Computed values

ordered GeSe0.75S0.25 [P-1, No. 2], Er-for-Ge substitution, ordered alloy, 2i site coordinated by 1 S and 2 Se, average bond length 2.53 Å, elemental reservoirs / hybrid DFT (HSE06) (remark: the guest's 4f shell is frozen; not checked against measurements) / formation energy with the Fermi level at midgap: -3.62 eV / stable charge state q at midgap EF: 1 e / formation energy (charge +1, Fermi level at VBM): -4.35 eV
B-Nb2O5 [C2/c], As on O's site, on the 8f site with 2 Nb neighbours at a mean 1.94 Å, with the pure elements as reservoirs / rev-vdW-DF2 with HSE06 band edges (remark: a lower state may be missing; not checked against measurements) / formation energy with the Fermi level at midgap: 1.23 eV / stable charge state q at midgap EF: 5 e
ordered Mg0.25Zn0.75Se [P-43m, No. 215], Er-for-Zn substitution, ordered alloy, chemical potentials referenced to the elemental phases / rev-vdW-DF2 with HSE06 band edges (remark: the guest's 4f shell is frozen; not checked against measurements) / formation energy with the Fermi level at midgap: -1.66 eV / stable charge state q at midgap EF: 1 e
ordered AlSb0.75As0.25 [P-43m, No. 215], Ca-for-Al substitution, ordered alloy, chemical potentials referenced to the elemental phases / rev-vdW-DF2 with HSE06 band edges (remark: not checked against measurements) / formation energy with the Fermi level at midgap: 0.21 eV / stable charge state q at midgap EF: -1 e
zinc-blende AlP [F-43m], Se on P's site, with the pure elements as reservoirs / hybrid DFT (HSE06) (remark: not checked against measurements) / formation energy with the Fermi level at midgap: -0.45 eV / stable charge state q at midgap EF: 1 e / formation energy (charge +1, Fermi level at VBM): -1.59 eV
In3AlAs4 [P-43m], Bi on Al's site, an ordered alloy, with the pure elements as reservoirs / hybrid DFT (HSE06) (remark: not checked against measurements) / formation energy with the Fermi level at midgap: 2.32 eV / stable charge state q at midgap EF: 1 e / formation energy (charge +2, Fermi level at VBM): 1.55 eV / formation energy (charge +1, Fermi level at VBM): 1.80 eV / formation energy (charge 0, Fermi level at VBM): 2.50 eV
ordered Mg0.125Zn0.875Se [F-43m, No. 216], F interstitial, ordered alloy, chemical potentials referenced to the elemental phases / r²SCAN with HSE06 band edges (remark: a lower state may be missing; not checked against measurements) / formation energy with the Fermi level at midgap: -2.55 eV / stable charge state q at midgap EF: -1 e
yttrium aluminum garnet (YAG), Er-for-Al substitution, substitutional 16a site bonded to 6 O, mean bond length at the site 1.92 Å, atoms exchanged with the pure elemental phases / hybrid DFT (HSE06) (remark: the guest's 4f shell is frozen; not checked against measurements) / formation energy with the Fermi level at midgap: -0.09 eV / stable charge state q at midgap EF: 0.00 e / formation energy (charge 0, Fermi level at VBM): -0.09 eV
silicon carbodiimide nitride [Aea2, No. 41], Co interstitial, Δμi = 0 for all elements, relative to the elemental phases / r²SCAN with HSE06 band edges (remark: a lower state may be missing; not checked against measurements) / formation energy with the Fermi level at midgap: 2.44 eV / stable charge state q at midgap EF: 1 e
rhombohedral BaTiO3 [R3m], Pd on Ba's site, with the pure elements as reservoirs / r²SCAN with HSE06 band edges (remark: not checked against measurements) / formation energy with the Fermi level at midgap: 7.65 eV / stable charge state q at midgap EF: 0.00 e
rhombohedral bismuth selenide [R-3m, No. 166], Al interstitial, Δμi = 0 for all elements, relative to the elemental phases / r²SCAN+rVV10 with HSE06 band edges (remark: a lower state may be missing; not checked against measurements) / formation energy with the Fermi level at midgap: -1.37 eV / stable charge state q at midgap EF: 3 e
trigonal yttrium oxyfluoride, Fe-for-Y substitution, Δμi = 0 for all elements, relative to the elemental phases / hybrid DFT (HSE06) (remark: a hybrid suits this metal reservoir poorly; not checked against measurements) / formation energy with the Fermi level at midgap: 6.07 eV / stable charge state q at midgap EF: 0.00 e / formation energy (charge +3, Fermi level at VBM): 4.54 eV / formation energy (charge +2, Fermi level at VBM): 4.67 eV / formation energy (charge +1, Fermi level at VBM): 5.33 eV / formation energy (charge 0, Fermi level at VBM): 6.07 eV